Within r2SCAN meta-GGA, a (110) slab of AcHO (space group F-43m) is found to have a surface energy of 0.75 J/m2.
Within HSE06 hybrid DFT, PtSi2 (space group Pnnm) is found to have a theoretical E_gap of 0.00 eV.
Within phonons at Γ and the response to a field (r2SCAN+rVV10), PbS5 (space group P21/m) (temperature: 300, bands: hse06, carriers: holes, doping: 19) is found to have a zero-frequency dielectric constant ε(0) given to AMSET of 17.3 and an effective polar phonon energy of 24 meV.
Within DFT (PBEsol), dizirconium carbide (Zr2C) (space group P42/mnm) is found to have a mass density of 6.45 g/cm3, a decomposition energy (negative if stable) of 72 meV atom⁻¹ and a density of states at the Fermi level of 0.69 per eV per atom.
Within r2SCAN meta-GGA, InS9 (space group R-3) (gap: HSE06, wavelength: 589, thickness: 500) is found to have a theoretical Kane energy EP of the lowest direct interband transition of 0.07 eV.
Ca3As2O6 (space group P21/c) (temperature: 300) was studied in r2SCAN meta-GGA, where its lattice thermal conductivity along the most conductive direction at room temperature (r2SCAN) equals 1.48 W m⁻¹ K⁻¹, its directionally averaged lattice thermal conductivity κl at room temperature for a monoisotopic composition (Peierls–Boltzmann equation, r2SCAN) equals 1.29 W m⁻¹ K⁻¹, its τ_4ph⁻¹/τ_tot⁻¹ for heat-carrying modes (r2SCAN-BTE, T = 300 K) equals 13.3 %, its Λ50 at room temperature (phonon BTE, r2SCAN) equals 8.2 nm, its lattice thermal conductivity κa at room temperature from r2SCAN BTE calculations equals 1.44 W m⁻¹ K⁻¹ and its phonon thermal conductivity along b at room temperature from r²SCAN Boltzmann transport calculations equals 1.16 W m⁻¹ K⁻¹.
Within r2SCAN meta-GGA, LaNiAsO6 (space group P-6c2) is found to have a shear modulus of elasticity of 63 GPa and a Young's modulus E of 168 GPa.
Within HSE06 hybrid DFT, Co3Ga3O8 (space group R-3m) is found to have a theoretical min. direct gap of 3.22 eV and a theoretical Eg (with SOC) of 3.19 eV.
Ba4PbBi3O12 (space group R-3) was studied in r2SCAN meta-GGA, where its smallest eigenvalue of the plasma frequency tensor equals 2.02 eV, its ratio of the second-largest to the largest principal plasma energy equals 0.69, its solar absorptivity of a planar surface equals 66 %, its visible light transmittance of a film 200 nm thick equals 25 %, its LSPR quality factor −ε′/ε″ (λ = 555 nm) equals 0.00 and its reflectance at 555 nm equals 8 %.
Within r2SCAN+rVV10, Mg2PtAg (space group Fm-3m) is found to have a magnetic moment of 0.00 μ_B/atom.
CdZnSb3As (space group P21/c) was studied in derived from AMSET without the carriers' screening of phonons (r2SCAN's bands fitted to HSE06's, with spin-orbit coupling), and from the phonons' Boltzmann equation (r2SCAN), where its maximum n-type thermoelectric figure of merit at 600 K (κL scaled from 300 K) equals 0.54.
Within HSE06 hybrid DFT, Sr9Cd4Bi8Te (space group Pbam) is found to have a theoretical min. direct gap of 0.20 eV.